| crystal | case | method | remark | result |
|---|---|---|---|---|
| Ga<sub>2</sub>O<sub>3</sub> in the amorphous state | O atom (neighbours Ga at 1.85 Å (which has 5 O), Ga at 1.89 Å (4 O), Ga at 1.90 Å (5 O); 2.39 Å from the defect) at an O vacancy (charge +2; the missing O was bonded to 4 Ga; nearest metals Ga at 2.0 Å, Ga at 2.1 Å, Ga at 2.5 Å, Ga at 2.7 Å and Ga at 3.1 Å), 1 eV broadening, energy scale calibrated to ZnO's measured peak | LAK with a full core hole on r²SCAN geometries | such values missed their lab check; a learned potential made the glass | onset of the O K-edge absorption (where the cross-section reaches 0.25 Mb) 533.20 eV; centroid of the O K-edge absorption (over 528 to 548 eV) 538.93 eV; peak energy of the O K-edge absorption (1st of 3 peaks) 534.8 eV; peak energy of the O K-edge absorption (2nd of 3 peaks) 537.8 eV; peak energy of the O K-edge absorption (3rd of 3 peaks) 546.1 eV |
| amorphous indium-gallium oxide (2:1 In:Ga) | O atom (neighbours Ga at 1.94 Å (which has 5 O), Ga at 2.09 Å (5 O), In at 2.17 Å (6 O), In at 2.22 Å (5 O)), defect-free, quenched sample 1, 1 eV broadening, energy scale calibrated to ZnO's measured peak | LAK with a full core hole on r²SCAN geometries | such values missed their lab check; a learned potential made the glass | onset of the O K-edge absorption (where the cross-section reaches 0.25 Mb) 532.43 eV; centroid of the O K-edge absorption (over 528 to 548 eV) 538.70 eV; peak energy of the O K-edge absorption (1st of 3 peaks) 534.3 eV; peak energy of the O K-edge absorption (2nd of 3 peaks) 538.5 eV; peak energy of the O K-edge absorption (3rd of 3 peaks) 541.2 eV |
| amorphous Ga-Zn oxide (Ga:Zn = 1:1) | O atom (neighbours Ga at 1.90 Å (which has 4 O), Zn at 2.01 Å (4 O), Zn at 2.06 Å (4 O), Zn at 2.12 Å (4 O)), defect-free, quenched sample 8, 1 eV broadening, energy scale calibrated to ZnO's measured peak | LAK with a full core hole on r²SCAN geometries | such values missed their lab check; a learned potential made the glass | onset of the O K-edge absorption (where the cross-section reaches 0.25 Mb) 532.58 eV; centroid of the O K-edge absorption (over 528 to 548 eV) 538.41 eV; peak energy of the O K-edge absorption (1st of 2 peaks) 534.6 eV; peak energy of the O K-edge absorption (2nd of 2 peaks) 538.2 eV |
| amorphous indium-gallium oxide (1:2 In:Ga) | O atom (neighbours Ga at 1.84 Å (which has 4 O), Ga at 2.08 Å (5 O), In at 2.11 Å (6 O)), defect-free, quenched sample 7, 1 eV broadening, energy scale calibrated to ZnO's measured peak | LAK with a full core hole on r²SCAN geometries | such values missed their lab check; a learned potential made the glass | onset of the O K-edge absorption (where the cross-section reaches 0.25 Mb) 532.03 eV; centroid of the O K-edge absorption (over 528 to 548 eV) 538.39 eV; peak energy of the O K-edge absorption (1st of 3 peaks) 535.1 eV; peak energy of the O K-edge absorption (2nd of 3 peaks) 538.0 eV; peak energy of the O K-edge absorption (3rd of 3 peaks) 541.3 eV |
| amorphous InGaZnO_x (In/Ga/Zn molar ratio 5/1/6) | O atom (neighbours Zn at 1.96 Å (which has 4 O), Zn at 1.98 Å (4 O), Zn at 2.01 Å (5 O), In at 2.13 Å (5 O)), defect-free, quenched sample 6, 1 eV broadening, energy scale calibrated to ZnO's measured peak | LAK with a full core hole on r²SCAN geometries | such values missed their lab check; a learned potential made the glass | onset of the O K-edge absorption (where the cross-section reaches 0.25 Mb) 532.03 eV; centroid of the O K-edge absorption (over 528 to 548 eV) 538.42 eV; peak energy of the O K-edge absorption (1st of 2 peaks) 534.5 eV; peak energy of the O K-edge absorption (2nd of 2 peaks) 537.2 eV |
| amorphous indium-zinc oxide (1:5 In:Zn) | O atom (of a hydroxyl; neighbours Zn at 1.93 Å (which has 4 O), Zn at 1.97 Å (4 O); H at 0.982 Å; 0.98 Å from the defect) at interstitial H (charge +1; as a hydroxyl; nearest metals Zn at 2.4 Å, Zn at 2.6 Å, Zn at 2.6 Å, Zn at 2.8 Å and Zn at 2.9 Å), 1 eV broadening, energy scale calibrated to ZnO's measured peak | LAK with a full core hole on r²SCAN geometries | such values missed their lab check; a learned potential made the glass; includes a lasting rearrangement of the glass | onset of the O K-edge absorption (where the cross-section reaches 0.25 Mb) 533.53 eV; centroid of the O K-edge absorption (over 528 to 548 eV) 539.33 eV; peak energy of the O K-edge absorption (the only peak) 537.6 eV |
| amorphous InGaZnO_x (In/Ga/Zn molar ratio 4/1/1) | hydroxyl's O at interstitial H (charge +1) | r²SCAN with half a core hole | such values missed their lab check; a learned potential made the glass; some sites aren't minima in HSE06; some sites include a lasting rearrangement of the glass | onset of the O K-edge absorption (where the cross-section reaches 0.25 Mb, with 1 eV broadening, calibrated to ZnO's measured peak, mean over the 6 sites where it's bonded to 2 In and 1 Zn) 533.14 eV; onset of the O K-edge absorption (where the cross-section reaches 0.25 Mb, with 1 eV broadening, calibrated to ZnO's measured peak, mean over the 11 sites where it's bonded to 3 In) 533.20 eV; centroid of the O K-edge absorption (over 528 to 548 eV, with 1 eV broadening, calibrated to ZnO's measured peak, mean over 30 sites) 539.94 eV; centroid of the O K-edge absorption (over 528 to 548 eV, with 1 eV broadening, calibrated to ZnO's measured peak, lowest of 30 sites) 539.22 eV; centroid of the O K-edge absorption (over 528 to 548 eV, with 1 eV broadening, calibrated to ZnO's measured peak, highest of 30 sites) 540.50 eV; scatter (1σ) of the centroid of the O K-edge absorption (over 30 sites) 0.28 eV |
| amorphous InGaZnO4 of low density (5.24 g/cm³) | O atom (neighbours In at 2.12 Å (which has 4 O), In at 2.15 Å (5 O), Zn at 2.15 Å (4 O); 2.22 Å from the defect) at an O vacancy (charge +2; the missing O was bonded to 1 In, 1 Ga and 1 Zn; nearest metals In at 1.8 Å, Zn at 2.1 Å, Ga at 2.5 Å, Zn at 2.8 Å and Zn at 3.1 Å), 1 eV broadening, energy scale calibrated to ZnO's measured peak | r²SCAN with a full core hole | such values missed their lab check; a learned potential made the glass; includes a lasting rearrangement of the glass | onset of the O K-edge absorption (where the cross-section reaches 0.25 Mb) 530.71 eV; centroid of the O K-edge absorption (over 528 to 548 eV) 537.78 eV; peak energy of the O K-edge absorption (1st of 3 peaks) 532.0 eV; peak energy of the O K-edge absorption (2nd of 3 peaks) 536.2 eV; peak energy of the O K-edge absorption (3rd of 3 peaks) 540.0 eV |
| amorphous gallium-zinc oxide (1:5 Ga:Zn) | O atom (neighbours Ga at 1.84 Å (which has 4 O), Zn at 1.91 Å (3 O), Zn at 1.99 Å (4 O); 3.03 Å from the defect) at an O vacancy (charge +2; the missing O was bonded to 1 Ga and 3 Zn; nearest metals Zn at 2.3 Å, Zn at 2.4 Å, Zn at 2.5 Å, Ga at 3.1 Å and Zn at 3.4 Å), 1 eV broadening, energy scale calibrated to ZnO's measured peak | LAK with a full core hole on r²SCAN geometries | such values missed their lab check; a learned potential made the glass; includes a lasting rearrangement of the glass | onset of the O K-edge absorption (where the cross-section reaches 0.25 Mb) 531.96 eV; centroid of the O K-edge absorption (over 528 to 548 eV) 538.46 eV; peak energy of the O K-edge absorption (1st of 2 peaks) 536.0 eV; peak energy of the O K-edge absorption (2nd of 2 peaks) 543.5 eV |
| amorphous indium-zinc oxide (2:1 In:Zn) | O atom (neighbours Zn at 2.06 Å (which has 4 O), In at 2.17 Å (5 O), In at 2.18 Å (6 O), In at 2.18 Å (5 O); 3.25 Å from the defect) at an O vacancy (charge 0; the missing O was bonded to 3 In and 1 Zn; nearest metals In at 1.6 Å, Zn at 1.8 Å, In at 2.0 Å, In at 2.9 Å and In at 3.7 Å), 1 eV broadening, energy scale calibrated to ZnO's measured peak | r²SCAN with half a core hole | such values missed their lab check; a learned potential made the glass; includes a lasting rearrangement of the glass | onset of the O K-edge absorption (where the cross-section reaches 0.25 Mb) 531.10 eV; centroid of the O K-edge absorption (over 528 to 548 eV) 538.30 eV; peak energy of the O K-edge absorption (1st of 2 peaks) 534.2 eV; peak energy of the O K-edge absorption (2nd of 2 peaks) 538.4 eV |
| amorphous InGaZnO_x (In/Ga/Zn molar ratio 2/1/2) | O atom (of a hydroxyl; neighbours Zn at 2.03 Å (which has 5 O), Zn at 2.20 Å (4 O), In at 2.28 Å (5 O); H at 0.968 Å; 0.97 Å from the defect) at interstitial H (charge +1; as a hydroxyl; nearest metals Zn at 2.5 Å, Zn at 2.6 Å, In at 2.8 Å, In at 2.8 Å and In at 3.2 Å), 1 eV broadening, energy scale calibrated to ZnO's measured peak | r²SCAN with half a core hole | such values missed their lab check; a learned potential made the glass; includes a lasting rearrangement of the glass | onset of the O K-edge absorption (where the cross-section reaches 0.25 Mb) 533.22 eV; centroid of the O K-edge absorption (over 528 to 548 eV) 539.97 eV; peak energy of the O K-edge absorption (1st of 3 peaks) 536.5 eV; peak energy of the O K-edge absorption (2nd of 3 peaks) 539.4 eV; peak energy of the O K-edge absorption (3rd of 3 peaks) 544.6 eV |
| amorphous gallium-zinc oxide (1:2 Ga:Zn) | O atom (of a hydroxyl; neighbours Zn at 2.01 Å (which has 4 O), Zn at 2.04 Å (4 O), Zn at 2.05 Å (4 O); H at 0.969 Å; 0.97 Å from the defect) at interstitial H (charge +1; as a hydroxyl; nearest metals Zn at 2.4 Å, Zn at 2.5 Å, Zn at 2.6 Å, Zn at 3.2 Å and Zn at 3.2 Å), 1 eV broadening, energy scale calibrated to ZnO's measured peak | r²SCAN with half a core hole | such values missed their lab check; a learned potential made the glass | onset of the O K-edge absorption (where the cross-section reaches 0.25 Mb) 534.20 eV; centroid of the O K-edge absorption (over 528 to 548 eV) 540.32 eV; peak energy of the O K-edge absorption (1st of 3 peaks) 537.1 eV; peak energy of the O K-edge absorption (2nd of 3 peaks) 540.7 eV; peak energy of the O K-edge absorption (3rd of 3 peaks) 543.9 eV |
| amorphous indium-gallium oxide (3:1 In:Ga) | O atom (neighbours Ga at 1.93 Å (which has 4 O), In at 2.14 Å (4 O), Ga at 2.22 Å (5 O), In at 2.24 Å (5 O)), defect-free, quenched sample 7, 1 eV broadening, energy scale calibrated to ZnO's measured peak | LAK with a full core hole on r²SCAN geometries | such values missed their lab check; a learned potential made the glass | onset of the O K-edge absorption (where the cross-section reaches 0.25 Mb) 532.15 eV; centroid of the O K-edge absorption (over 528 to 548 eV) 538.20 eV; peak energy of the O K-edge absorption (1st of 3 peaks) 534.3 eV; peak energy of the O K-edge absorption (2nd of 3 peaks) 536.8 eV; peak energy of the O K-edge absorption (3rd of 3 peaks) 539.1 eV |
| amorphous gallium-zinc oxide (5:1 Ga:Zn) | O atom (neighbours Ga at 1.80 Å (which has 4 O), Ga at 1.86 Å (4 O), Zn at 1.99 Å (4 O)), defect-free, quenched sample 3, 1 eV broadening, energy scale calibrated to ZnO's measured peak | r²SCAN with a full core hole | such values missed their lab check; a learned potential made the glass | onset of the O K-edge absorption (where the cross-section reaches 0.25 Mb) 532.51 eV; centroid of the O K-edge absorption (over 528 to 548 eV) 538.75 eV; peak energy of the O K-edge absorption (1st of 2 peaks) 534.3 eV; peak energy of the O K-edge absorption (2nd of 2 peaks) 535.6 eV |
| amorphous indium-gallium oxide (1:1 In:Ga) | O atom (neighbours Ga at 2.01 Å (which has 5 O), In at 2.16 Å (5 O), In at 2.24 Å (4 O), In at 2.34 Å (6 O); 2.62 Å from the defect) at an O vacancy (charge +2; the missing O was bonded to 2 In and 1 Ga; nearest metals In at 2.3 Å, In at 2.4 Å, Ga at 3.3 Å, In at 3.4 Å and In at 3.6 Å), 1 eV broadening, energy scale calibrated to ZnO's measured peak | LAK with a full core hole on r²SCAN geometries | such values missed their lab check; a learned potential made the glass | onset of the O K-edge absorption (where the cross-section reaches 0.25 Mb) 531.73 eV; centroid of the O K-edge absorption (over 528 to 548 eV) 538.14 eV; peak energy of the O K-edge absorption (1st of 3 peaks) 532.9 eV; peak energy of the O K-edge absorption (2nd of 3 peaks) 539.2 eV; peak energy of the O K-edge absorption (3rd of 3 peaks) 547.2 eV |
| amorphous In-Ga-Zn oxide (In:Ga:Zn = 1:3:6) | O atom (of those within 4 Å) whose 1s level changes most at an O vacancy (charge 0) | LAK with a full core hole on r²SCAN geometries | such values missed their lab check; a learned potential made the glass; some sites may ionize in a larger cell; some sites include a lasting rearrangement of the glass | onset of the O K-edge absorption (where the cross-section reaches 0.25 Mb, with 1 eV broadening, calibrated to ZnO's measured peak, mean over the 9 sites where it's bonded to 1 Ga and 3 Zn) 531.97 eV; onset of the O K-edge absorption (where the cross-section reaches 0.25 Mb, with 1 eV broadening, calibrated to ZnO's measured peak, mean over the 5 sites where it's bonded to 1 In, 1 Ga and 2 Zn) 531.91 eV; onset of the O K-edge absorption (where the cross-section reaches 0.25 Mb, with 1 eV broadening, calibrated to ZnO's measured peak, mean over the 3 sites where it's bonded to 1 In and 3 Zn) 531.56 eV; centroid of the O K-edge absorption (over 528 to 548 eV, with 1 eV broadening, calibrated to ZnO's measured peak, mean over 33 sites) 538.56 eV; centroid of the O K-edge absorption (over 528 to 548 eV, with 1 eV broadening, calibrated to ZnO's measured peak, lowest of 33 sites) 538.11 eV; centroid of the O K-edge absorption (over 528 to 548 eV, with 1 eV broadening, calibrated to ZnO's measured peak, highest of 33 sites) 539.24 eV |